Computed values

optB88-vdW gives Mg4CdZnS6 (space group P2/m) (at 8 GPa) a CBM effective mass of 0.31 m_e.
GAM predicts that cubic LiNbRuGe (space group F-43m, #216) has a CBM effective mass of 0.39 m_e.
r²SCAN+rVV10 gives trigonal Sn3Br2I4 (space group P-3m1, #164) a CBM effective mass of 0.41 m_e.
r²SCAN predicts that monoclinic BeAg2SiS4 (space group C2, #5) (ordered, space group C2) has a CBM effective mass of 0.42 m_e.
GGA-PBEsol gives monoclinic CaMg5Se6 (space group C2/m, #12) (+0.8% biaxial strain parallel to (100)) a CBM effective mass of 0.34 m_e.
MS2 predicts that trigonal Al3B3P4As2 (space group P3m1, #156) has a CBM effective mass of 0.39 m_e.
r²SCAN gives rhombohedral InAlO3 (space group R3c, #161) a CBM effective mass of 0.31 m_e.
GGA-PBEsol predicts that Mg2C3 (space group Pnnm) has a CBM effective mass of 0.46 m_e.
GGA-PBEsol gives orthorhombic B4AlP3As2 (space group Imm2, #44) a CBM effective mass of 0.47 m_e.
GLLB-SC gives SiTe (space group Cmc21) (+1.5% uniaxial strain along [001]) a CBM effective mass of 0.24 m_e.
LDA predicts that BN (space group Fmm2) has a CBM effective mass of 0.45 m_e.
r²SCAN gives SrAgTeBr (space group P4/nmm) (on the lattice of SrAgTeCl) (remark: doubtful: two programs disagree under PBEsol) a CBM effective mass of 0.23 m_e.
TASK predicts that monoclinic MgCd2Te3 (space group C2, #5) (+4.5% shear deformation between [100] and [010]) has a CBM effective mass of 0.14 m_e.
GGA-PBEsol predicts that rhombohedral CsBrF6 (space group R-3m, #166) (remark: doubtful) has a CBM effective mass of 2.00 m_e.
HSE predicts that orthorhombic K4Li2AlGaP4 (space group I222, #23) (at p = 4 GPa) (remark: doubtful) has a CBM effective mass of 0.73 m_e.
HSE gives LiBi4Nb3O14 (space group C2/c) a CBM effective mass of 1.18 m_e.
LDA predicts that rhombohedral Pb2SnI6 (space group R-3m, #166) has a CBM effective mass of 0.34 m_e.
r²SCAN predicts that tetragonal Al5PAs2Sb2 (space group I-4m2, #119) (constrained to the Ga5PAs2Sb2 lattice) has a CBM effective mass of 0.24 m_e.
r²SCAN predicts that B-Ta2O5 (+2% biaxial strain parallel to (100)) (remark: doubtful) has a CBM effective mass of 1.39 m_e.
LDA gives triclinic C12H14Cl4N4O2Pt (space group P-1, #2) (at p = 4.5 GPa) a CBM effective mass of 2.29 m_e.
GGA-PBEsol gives MgTe (space group F-43m) (at 3 GPa) a CBM effective mass of 0.36 m_e.
r²SCAN+rVV10 predicts that PdPbBr6 (space group R-3m) (remark: doubtful) has a CBM effective mass of 0.15 m_e.
HLE17 gives trigonal Al6Se5S (space group P3m1, #156) a CBM effective mass of 0.58 m_e.
GGA-PBEsol predicts that hexagonal SrHSeBr (space group P63mc, #186) has a CBM effective mass of 0.43 m_e.